DFT results

The Hf–vacancy complex (Hf_In–V_Zn) in IGZO in P2/m, No. 10 (Ga and Zn ordered in rows, charge 0, spin 1/2, on the In site with 6 O at a mean 2.19 Å, about C1 symmetry, nucleus: Ga with 5 O at 1.87 to 2.18 Å, 1.89 Å from the atom with the most spin) was studied in HSE06 hybrid DFT (remark: this charge is never the stable one; the isotropic part lacks core polarization), where its Fermi contact term for ⁶⁹Ga equals -98.1 MHz and its b(⁶⁹Ga) (axial hf term, A∥ = a + 2b) equals -1.08 MHz.
the second transition state in the aqueous cleavage of the Si-N bond of Si(NHSiH3)2(OH)-NHSiH3 (a cluster model of silicon nitride) by water (helped by H3PO4) (3 further explicit waters, etchant at 1 mol/L, associative path; at this point: H transfer) was studied in ωB97M-V/SMD//B3LYP-D4, where its Si–N(leaving group) Wiberg bond index equals 0.40, its IAO atomic charge at the Si centre equals 1.75 e and its IAO atomic charge on the departing N atom equals -0.93 e.
The B–vacancy complex (B_Ga–V_Ga) in hexagonal gallium nitride (net spin moment: 1 μB for charge -2, 0 μB for charge -3) was studied in r2SCAN meta-GGA (remark: such energies were too low in their lab check), where its vertical photoionisation energy for electron release from charge state -3 equals 0.95 eV and its Eem for hole capture at q = -3 (vertical, if radiative) equals 1.42 eV.
Within r2SCAN+rVV10//rev-vdW-DF2, the reaction CH3CNHCH2* → CH3CNHCH* + H* on Ru(10-15) (remark: the same calculation in rev-vdW-DF2 missed its lab check) is found to have an energy barrier for the surface reaction from the adsorbed initial state of 0.44 eV.
Within ωB97M-V/SMD//B3LYP-D4, the Si–O bond-breaking reaction of the H2F3⁻ anion with the silylated oxide or low-κ film model cluster Si(CH3)3-OSi(OH)3 in water (1 M etchant, +3 explicit H2O, direct reaction, no adduct formed) (remark: this method missed its lab check) is found to have a Gibbs free energy barrier at 25 °C (largest rise from the reactants or any preceding minimum) of 75.7 kJ mol⁻¹, a per-bond log10 TST rate (rate in s⁻¹) for 1 M etchant at T = 25 °C of -0.5 and a common logarithm of the per-bond second-order rate constant k2 in L mol⁻¹ s⁻¹ (Eyring theory, 25 °C, infinite dilution) of -0.5.
Within r2SCAN+rVV10, CO2/Si(100)-(2×1)-H (one H bonded to each dimer atom) (non-dissociative adsorption, θ = 0.85 nm⁻²) (remark: at best metastable, as a reacted form is lower in r2SCAN+rVV10) is found to have a Q_Bader(adsorbate), net of -0.03 e and a vacuum energy level shift on adsorption of 0.03 eV.
a monolayer of SnS2 stacked on an identically oriented ZrS2 monolayer in the AbC BcA arrangement (stacking notation starts at the bottom, capitals mark anions, common in-plane lattice imposed on the layers) was studied in optB86b-vdW (remark: not checked against measurements), where its VBM energy with the top-side vacuum level set to zero equals -6.631 eV and its conduction band minimum relative to the top vacuum level equals -5.589 eV.
Within HSE06 hybrid DFT, a Ni-for-Si substitution (Ni_Si) in 4H-silicon carbide (4H polytype, charge 0, spin 1, on the hexagonal site of Si, about Cs symmetry, nucleus: Ni with 4 C at 1.95 to 1.97 Å, part of the defect and with the most spin) (remark: transition-metal guests' couplings missed their lab check; much of the isotropic part may be the PAW potential's error; the orbital term is left out, and may be large) is found to have a Fermi contact term for ⁶¹Ni of 37.6 MHz.
the gas-phase dissociation OiPr⁺ (rearranged) → iPr⁺ + O (parent molecule: isopropoxyl radical) was studied in ωB97M-V//ωB97X-D3(BJ) (remark: not checked against measurements), where its 0 K dissociation energy equals 5.65 eV.
Within r2SCAN meta-GGA, F interstitial in amorphous In-Ga-O (In:Ga = 1:1) (site occupied as fluoride at defect charge -1, F shared by two In cations 2.26 and 2.30 Å away, electron chemical potential at the CBM, ½F2 reference state) (remark: a learned potential made the glass; not checked against measurements; one site in one model) is found to have a defect formation energy, q = -1 of -3.03 eV.
polar orthorhombic (Pca21) Hf0.5Zr0.5O2 with Ge on 6.25% of the cation sites (one Hf15Zr15Ge2O64 quasi-random supercell as a single-domain (111) film, equibiaxial strain of -2%, Voigt axes set with 1 on the long axis and 3 on the polarization vector counted from the fluorite structure) was studied in r2SCAN meta-GGA (remark: not checked against measurements), where its elastic tensor component C44 equals 82 GPa, its elastic tensor component C55 equals 55 GPa and its elastic tensor component C66 equals 108 GPa.
the reaction CH3CH2CH2N(CH3)CH3* → CH3CHCH2N(CH3)CH3* + H* on Al-terminated θ-CuAl2(001) was studied in r2SCAN+rVV10//rev-vdW-DF2 (remark: not checked against measurements), where its surface reaction energy ΔE, each adsorbate in its own cell equals 0.06 eV.
Within r2SCAN+rVV10//rev-vdW-DF2, the reaction O2* → 2 O* on N/Ti-terminated TiN(100) (remark: the same calculation in rev-vdW-DF2 missed its lab check; no saddle was found on the path) is found to have an Ea along the proposed path (from the adsorbed reactant) of 0.00 eV and a highest energy on the proposed pathway, relative to the vapor-phase reactant of -3.19 eV.
the gas-phase reaction Pd(triaz)2 → Pd(triaz) + triaz (triaz: 1,3-diisopropyltriazenido) was studied in PBE0-D3(BJ), where its shortest Pd–N bond distance to the departing ligand in the reactant equals 2.015 Å, its longest Pd-N bond length to the leaving ligand in the reactant equals 2.044 Å, its total Wiberg-Mayer bond order to the dissociating ligand equals 0.93, its Bader charge of the leaving ligand in the reactant equals -0.37 e and its ΔE_elec for dissociation into unrelaxed fragments equals 376 kJ mol⁻¹.
Within r2SCAN+rVV10, a lone Cu adatom on 1.5% biaxially compressed Ni(111) (remark: this method missed its lab check on metal adatoms) is found to have an adatom adsorption energy, E_ads = E(slab+atom) − E(slab) − E(atom) of -3.334 eV.
Within LAK on r2SCAN geometries, an O atom (bonded to 2 In and 2 Zn; 2.96 Å from the defect) at interstitial H (charge -1; as a hydroxyl; nearest metals Zn at 2.6 Å, In at 2.8 Å, In at 2.9 Å, In at 3.1 Å and In at 3.1 Å) in a-In–Ga–Zn–O with cation ratio In:Ga:Zn = 5:1:3 (remark: such values missed their lab check; a learned potential made the glass; metals trap two of the electrons, and in HSE06 such forms are almost never as stable as charge +1; includes a lasting rearrangement of the glass) is found to have an oxygen-17 quadrupolar coupling C_Q of 2.40 MHz.
Within r2SCAN meta-GGA, the Ge–O complex (Ge_Al–O_i) in alpha-alumina (charge state -1) is found to have an average partial charge from Bader analysis of 2 oxygen atoms 1.1 Å away from the defect center of -1.52 e, a Bader charge on a single Al atom at 1.9 Å from the defect centre of 2.53 e, a Bader charge on a single Al atom at 2.3 Å from the defect centre of 2.51 e, a Bader charge on a single Al atom at 2.4 Å from the defect centre of 2.52 e, an average partial charge from Bader analysis of 2 oxygen atoms 2.4 Å away from the defect center of -1.56 e and a Bader charge on a single O atom at 2.6 Å from the defect centre of -1.55 e.
Within rev-vdW-DF2//r2SCAN+rVV10, the reaction Hf* + 4 F* + 3 HI(g) → Hf vacancy + HfFI3(g) + 3 HF(g) at a top Hf atom (originally bonded to 5 F and 1 O) on a-HfO2 surface, F surface density 6.7 nm⁻² (A = 1.19 nm² per surface cell) (remark: r2SCAN+rVV10 missed its lab check on which materials etch; one patch of a glass that a learned potential made; the surface is metastable, as it has a lower form) is found to have an energy of the overall reaction per atom removed of 4.49 eV.
Within LAK ΔSCF on r2SCAN geometries, a Zn atom (neighbours O at 1.89, 1.93, 1.95 and 2.08 Å; nearest metal Zn at 3.10 Å; 2.47 Å from the defect) at interstitial H (charge +1; as a hydroxyl; nearest metals Zn at 2.5 Å, Zn at 2.6 Å, Ga at 2.7 Å, In at 2.7 Å and In at 2.9 Å) in a-In–Ga–Zn–O with cation ratio In:Ga:Zn = 2:2:1 (remark: not checked against measurements; a learned potential made the glass; without the cell's charged background, about 0.2 eV higher per unit of positive charge) is found to have a ΔEB(Zn 2p) with respect to the pristine-film Zn average of -0.33 eV.
Within ωB97M-V/C-PCM//B3LYP-D4, Y-O bond scission by aqueous HF2⁻ in Y(OH)2(H2O)-OSi(OH)3 (a model cluster for Y silicate) (with 3 extra explicit water molecules and 1 M etchant, route where the new group first attaches to the metal) (remark: this method missed its lab check; includes the metal's uptake of water; the metal may hold too few waters; forms with a further bridge, which can be much lower, were left out) is found to have a third-intermediate free energy relative to infinitely separated reactants (non-water ligand added to the metal, bond still intact, T = 25 °C) of -137.9 kJ mol⁻¹, a ΔG_TS4 relative to the sum of the isolated reactants (Y-O scission, T = 25 °C) of -93.0 kJ mol⁻¹ and a Gibbs free energy change from the separated reactants to the product complex at 25 °C of -93.4 kJ mol⁻¹.
Within r2SCAN meta-GGA, a Li-for-Al substitution (Li_Al) in CuAu-ordered GaAlAs2 in P-4m2, No. 115 (ordered phase of the alloy) is found to have a Q_Bader(Li), q = 0 of 0.85 e, a Q_Bader(Li), q = -1 of 0.85 e and a Q_Bader(Li), q = -2 of 0.85 e.
The reaction Si-H* + Hf(NMe2)4 → Si-Hf(NMe2)3* + HNMe2 (Hf(NMe2)4 = tetrakis(dimethylamido)hafnium) on H/Si0.5Ge0.5(100)-(2×1) (two H per dimer, one on each atom) (10 Pa gas pressure, 1.22 nm² cell) was studied in transition-state theory on r2SCAN+rVV10 (remark: this method missed its lab check on sticking probabilities; a lower path may exist; one random arrangement of the alloy; with estimated vibrations), where its log10(r_net / s⁻¹) per site at 150 °C, competing reactions neglected equals -1.7, its log10(r_net / s⁻¹) per site at 250 °C, competing reactions neglected equals -1.9, its log10(r_net / s⁻¹) per site at 350 °C, competing reactions neglected equals -2.0 and its log10(r_net / s⁻¹) per site at 450 °C, competing reactions neglected equals -2.0.
an isolated Mo⁰–Au⁰ atom pair (head-on impact, CM-frame energies, lowest electronic state obtained) was studied in scalar-relativistic PBE0 (remark: not checked against measurements), where its closest-approach distance at 1 eV equals 2.006 Å, its closest-approach distance at 3 eV equals 1.903 Å, its closest-approach distance at 10 eV equals 1.711 Å, its closest-approach distance at 30 eV equals 1.479 Å, its closest-approach distance at 100 eV equals 1.204 Å and its closest-approach distance at 300 eV equals 0.969 Å.
As measured, TaSi2 (P6222) has a work function of 4.71 eV (298 K). Within RPBE//rev-vdW-DF2, the (10-11) surface plane of tantalum disilicide in P6422, No. 181 (outer planes as cut: Si/Si/Si/TaSi at depths of 0.0/0.1/0.7/1.2 Å) (remark: not checked against measurements) is found to have a work function φ of 4.81 eV.
the aqueous cleavage of the Ge-Si bond of Ge(SiH3)(OH)2-SiH3 (a cluster model of SiGe) by HF2⁻ (3 further explicit waters, etchant at 1 mol/L, associative path) was studied in r2SCAN-D4/SMD//B3LYP-D4 (remark: this method missed its lab check; the change with temperature is unreliable; ωB97M-V's barriers for Ge and SiGe are far above those from measured etch rates), where its per-bond log10 TST rate (rate in s⁻¹) for 1 M etchant at T = 80 °C equals -7.2.
Within optB88-vdW//rev-vdW-DF2, CoCp2 adsorbed on Co/Si-terminated CoSi(100) (remark: the same calculation in rev-vdW-DF2 missed its lab check) is found to have an Ead (negative = bound) of -1.42 eV and a formation energy relative to Co(s), CH4(g) and H2(g) of 10.94 eV.
CsCl-type TiRe (geometry optimized at the r²SCAN level) was studied in LAK + Boltzmann transport with a constant mean free path (remark: the same calculation in r2SCAN missed its lab check), where its single-band carrier concentration at 295 K from the absolute value of the mean RH equals 3.57 ×10²² cm⁻³ and its μH/λ at 295 K (mean free path λ in nm) equals 2.83 cm²/(V s).
YRhGe in Pnma (r2SCAN structure, axes b < a < c) was studied in PBEsol + Boltzmann transport with a constant mean free path (remark: the same calculation in r2SCAN missed its lab check), where its ordinary RH at 295 K (H ∥ a, low-field limit, negative if electron-like) equals 3.00 ×10⁻¹⁰ m³/C, its normal Hall coefficient at 295 K (low field along b, negative for n-type conduction) equals 2.24 ×10⁻¹⁰ m³/C, its ordinary weak-field Hall coefficient at 295 K with the field along the c axis (negative for electron-like carriers) equals -3.78 ×10⁻¹⁰ m³/C and its direction-averaged ordinary low-field Hall coefficient RH at 295 K (negative for electrons) equals 0.486 ×10⁻¹⁰ m³/C.
The band of the N-N stretch of NH bonded to Al and N (mixed with the skeletal bend at Al bonded to four N; one mode per cell) at the reacting site after the step N2H4(g) → N2H3* + H* (at two bonded surface atoms (bare Al and bare N)) on clean AlN(10-10) (A_cell = 1.2 nm²) was studied in GGA-PBEsol (remark: not checked against measurements; the product may have lower forms; rough, from few k-points), where its absolute IR intensity A per cell (E ∥ surface, both directions summed) equals 6.5 km/mol.
Within r2SCAN-D4//ωB97X-D3(BJ), the gas-phase ion-pair formation e⁻ + CH2SH → H2CS⁺ + H⁻ + e⁻ (parent molecule: sulfanylmethyl radical) (remark: not checked against measurements) is found to have a thermochemical threshold at 0 K of 10.55 eV.
zinc blende Ga0.75Sc0.25N with B on 16.7% of the cation sites (stress-free, one quasi-random Ga28Sc12B8N48 cell) was studied in HSE06 on r2SCAN+rVV10 geometries (remark: this method missed its lab check), where its theoretical E_gap (counting any defect levels) equals 2.55 eV.
Within HSE06 on r2SCAN+rVV10 geometries, perovskite-phase SrTiO3 with 1 zinc and 2 niobium co-substituted for titanium in every 4 formula units (energetically preferred among sampled configurations, mechanically free, P1 structure) (remark: not checked against measurements) is found to have a theoretical E_gap of 3.12 eV.